Simulation summary

At the AM05 level, silver at the gold position (AgAu) in rhombohedral Au1 Bi6 Pd3 Sb2 (R$\bar{3}$, no. 148) (substitution level 1/4) (remark: doubtful: it includes the strain energy of another functional's geometry) shows a ΔE$_{sub}$ of 0.5 eV.

According to TM, molybdenum at the titanium position (MoTi) in ilmenite-type NiTiO$_{3}$ (substitution level 1/8) (remark: not the ground state; doubtful: it includes the strain energy of another functional's geometry) has a ΔE$_{sub}$ of 4.0 eV.

At the HSE06 level, antimony at the molybdenum position (SbMo) in tetragonal Mo1 N1 Ta1 (P4/nmm, no. 129) (substitution level 1/8) (remark: doubtful: it includes the strain energy of another functional's geometry) shows a ΔE$_{sub}$ of 3.0 eV.

At the HSE06 level, arsenic at the silicon position (AsSi) (next to 4 Ge, 5 Si, 3 Ta and 2 Ti) in monoclinic ordered TiTaGe$_{1.5}$Si$_{2.5}$ (C2, no. 5) (substitution level 1/10) (remark: doubtful: it includes the strain energy of another functional's geometry) shows a ΔE$_{sub}$ of 0.4 eV.

According to HSE06, indium at the cadmium position (InCd) (site 2 of 6) in triclinic ordered Cd$_{0.75}$Zn$_{0.25}$S$_{0.75}$Te$_{0.25}$ (P1, no. 1) (substitution level 1/12) has a ΔE$_{sub}$ of 1.3 eV.

According to PET-OMat-S (machine-learned potential), Ga substituting for Si (site 4 of 7) in SnGe2Si7 (Imm2) (1 in 35) has a ΔE$_{sub}$ of 0.1 eV.

At the PBEsol level, magnesium at the gold position (MgAu) in alpha-TiAu (substitution level 1/16) shows a ΔE$_{sub}$ of 0.8 eV.

According to rVV10, tin at the copper position (SnCu) in orthorhombic CuGeO$_{3}$ (substitution level 1/6) (remark: not the ground state) has a ΔE$_{sub}$ of -1.0 eV.

According to vdW-DF3-opt1, mercury at the zinc position (HgZn) in orthorhombic La4 Pt3 Zn1 (Pmm2, no. 25) (substitution level 1/4) (remark: doubtful: it includes the strain energy of another functional's geometry) has a ΔE$_{sub}$ of -0.3 eV.

According to MACE-MPA-0 (machine-learned potential), selenium at the oxygen position (SeO) in cubic Al2 O1 Sc6 (Fm$\bar{3}$m, no. 225) (substitution level 1/4) has a ΔE$_{sub}$ of 5.3 eV.

At the r2SCAN+D3(BJ) level, mercury at the antimony position (HgSb) (3-fold site) in orthorhombic Sb$_{2}$S$_{3}$ (substitution level 1/16) shows a ΔE$_{sub}$ of 1.5 eV.

According to SevenNet-l3i5 (machine-learned potential), sulfur at the oxygen position (SO) in rhombohedral Hf1 O1 Zr3 (R$\bar{3}$m, no. 166) (substitution level 1/7) has a ΔE$_{sub}$ of 3.3 eV.

According to PBEsol, Fe substituting for Cr in La2Cr2C3 (C2/m) (1 in 8) has a ΔE$_{sub}$ of 0.1 eV.

According to BEEF-vdW, zinc at the indium position (ZnIn) in trigonal Ag2 In3 La3 Rh1 (P31m, no. 157) (substitution level 1/9) has a ΔE$_{sub}$ of 0.4 eV.

At the PBEsol level, lead at the indium position (PbIn) (site 2 of 2) in orthorhombic In2 N7 Sc2 Y3 (Imm2, no. 44) (substitution level 1/4) shows a ΔE$_{sub}$ of 2.2 eV.

At the optB86b-vdW level, bismuth at the zinc position (BiZn) in orthorhombic ZnSiN$_{2}$ (substitution level 1/8) (remark: doubtful: it includes the strain energy of another functional's geometry) shows a ΔE$_{sub}$ of 5.2 eV.